{"formula": "Ni2Pt5CoFe2", "sg": "P4mm", "case": "ε_biax = +1% in the (100) plane", "xc": "PBE", "unit cell dimension c [Å]": 18.73, "mass per unit volume [g/cm^3]": 15.16, "mean NN distance [Å]": 2.677, "d_min(Pt–first shell) [Å]": 2.650, "maximum first-shell Pt–neighbour separation r_max [Å]": 2.740, "relative change in the (100) interplanar spacing [%]": -0.629}